Computed values

PET-OMAD-S (machine-learned potential) predicts that Y2ZnGa3 (P3m1) has a softest optical mode frequency at q = 0 (negative if unstable) of 93.37 cm⁻¹.
SG4 gives Mg2ScPt3 (P4/mmm) a softest optical mode frequency at q = 0 (negative if unstable) of 85.00 cm⁻¹.
HSE06 predicts that Cr2InB2 (Cmmm) has a softest optical mode frequency at q = 0 (negative if unstable) of 116.1 cm⁻¹.
r2SCAN+D3(BJ) predicts that LiYCl4 (C2/m) (under uniaxial strain of +2% in the [010] direction, other dimensions fixed) has a softest optical mode frequency at q = 0 (negative if unstable) of 70.13 cm⁻¹.
LDA predicts that SrYZn2Ga2 (P-3m1) has a softest optical mode frequency at q = 0 (negative if unstable) of 89.26 cm⁻¹.
PBEsol gives CSi3 (P-6m2) (+1.5% biaxial strain in the (0001) plane) a softest optical mode frequency at q = 0 (negative if unstable) of 73.97 cm⁻¹.
PBEsol gives Ba2SrCaS4 (P2/m) a softest optical mode frequency at q = 0 (negative if unstable) of 68.79 cm⁻¹, an average electronic part of the relative permittivity of 5.088 and a long-wavelength index of refraction (isotropic average) of 2.256.
r²SCAN predicts that B5N2P2Sb (R3m) has a softest optical mode frequency at q = 0 (negative if unstable) of 76.17 cm⁻¹.
r²SCAN predicts that Ti2Ir (I4/mmm) has a softest optical mode frequency at q = 0 (negative if unstable) of 174.8 cm⁻¹.
PBEsol gives ScHfAg4 (P4/mmm) a softest optical mode frequency at q = 0 (negative if unstable) of 87.93 cm⁻¹, a basal-plane resistivity due to electron-phonon scattering at 300 K of 24.02 micro-ohm cm, a phonon-limited resistivity along the c axis at 300 K of 79.55 micro-ohm cm, an electron-phonon mass enhancement parameter λ of 0.306 and an electron mean free path λ (300 K) of 9.109 nm.
PET-OMAD-S (machine-learned potential) gives SrInZn2Ga (Imm2) a softest optical mode frequency at q = 0 (negative if unstable) of 76.25 cm⁻¹.
PET-OMat-S (machine-learned potential) predicts that MgRuIrGe (F-43m) has a softest optical mode frequency at q = 0 (negative if unstable) of 145.4 cm⁻¹.
PBEsol gives PdZn2 (P-3m1) a softest optical mode frequency at q = 0 (negative if unstable) of 95.67 cm⁻¹.
PBEsol predicts that CaGeF6 (Fm-3m) (under 4 GPa) has a softest optical mode frequency at q = 0 (negative if unstable) of -76.43 cm⁻¹, an average electronic part of the relative permittivity of 1.939, a long-wavelength index of refraction (isotropic average) of 1.393 and a signed birefringence (nε − nω) of 0.000.
r²SCAN gives CdAu2GeS2Se2 (C2) a softest optical mode frequency at q = 0 (negative if unstable) of 36.14 cm⁻¹, an average electronic part of the relative permittivity of 6.377 and a long-wavelength index of refraction (isotropic average) of 2.525.
PET-OMAD-S (machine-learned potential) gives In4AlP5 (R3m) a softest optical mode frequency at q = 0 (negative if unstable) of 39.65 cm⁻¹, a lattice thermal conductivity at 300 K, averaged over x, y and z of 28.83 W/mK, a κ_lat ⊥ c at 300 K of 32.56 W/mK and an average κL at 300 K (isotopically pure) of 28.94 W/mK.
r²SCAN gives Pb4CGe3 (P-4m2) (biaxially strained by -1.5% in the (001) plane) a softest optical mode frequency at q = 0 (negative if unstable) of 26.62 cm⁻¹.
SevenNet-0 (machine-learned potential) gives Cs3La3S3Te2Se (Cm) a softest optical mode frequency at q = 0 (negative if unstable) of 31.89 cm⁻¹.
r²SCAN gives RbNaH2I4 (I222) a softest optical mode frequency at q = 0 (negative if unstable) of 27.22 cm⁻¹, an average electronic part of the relative permittivity of 3.204 and a long-wavelength index of refraction (isotropic average) of 1.790.
MACE-MPA-0 (machine-learned potential) predicts that Gd2MnFe2 (Immm) (remark: doubtful: it relaxed to a cell whose proportions differ from the given one's by over 8%) has a softest optical mode frequency at q = 0 (negative if unstable) of 75.50 cm⁻¹.
PBEsol predicts that Ge6SiC (P3m1) has a softest optical mode frequency at q = 0 (negative if unstable) of 50.52 cm⁻¹.
r²SCAN gives inverse perovskite Sc3InN (uniaxially strained by -3% along [111]) a softest optical mode frequency at q = 0 (negative if unstable) of 152.3 cm⁻¹.
r²SCAN gives SrZnSeO5 (C2/c) (lattice fixed to that of SrZnTeO5) a softest optical mode frequency at q = 0 (negative if unstable) of -193.9 cm⁻¹.
PBEsol predicts that Ba2ScAgO4 (P4/mmm) has a softest optical mode frequency at q = 0 (negative if unstable) of 78.68 cm⁻¹, an average electronic part of the relative permittivity of 4.915, a long-wavelength index of refraction (isotropic average) of 2.217 and a signed birefringence (nε − nω) of 0.091.
GFN1-xTB (tight binding) gives VTiCN (R3m) (at 2.5 GPa) a softest optical mode frequency at q = 0 (negative if unstable) of 188.8 cm⁻¹.
r²SCAN gives rock-salt indium(II) selenide (Fm-3m) (uniaxially strained by +3% along [001]) a softest optical mode frequency at q = 0 (negative if unstable) of 42.09 cm⁻¹.
PBEsol predicts that SiGe9 (R3m) has a softest optical mode frequency at q = 0 (negative if unstable) of 45.51 cm⁻¹.
r²SCAN gives Ti4RuPd (P4/mmm) a softest optical mode frequency at q = 0 (negative if unstable) of 105.0 cm⁻¹.
r²SCAN predicts that CaB2Se4 (Cccm) (lattice fixed to that of CaB2S4) has a softest optical mode frequency at q = 0 (negative if unstable) of 64.20 cm⁻¹, an average electronic part of the relative permittivity of 6.722 and a long-wavelength index of refraction (isotropic average) of 2.593.
PBEsol predicts that Rb2PbO3 (Cmc21) has a softest optical mode frequency at q = 0 (negative if unstable) of 64.36 cm⁻¹, a lattice thermal conductivity at 300 K, averaged over x, y and z of 1.162 W/mK and an average κL at 300 K (isotopically pure) of 1.164 W/mK.
PBEsol gives KRbLaYTe4 (P2/m) a softest optical mode frequency at q = 0 (negative if unstable) of 44.89 cm⁻¹.
PBEsol gives Sr2AgAuO4 (C2/m) (biaxially strained by +0.5% in the (100) plane) a softest optical mode frequency at q = 0 (negative if unstable) of 59.11 cm⁻¹.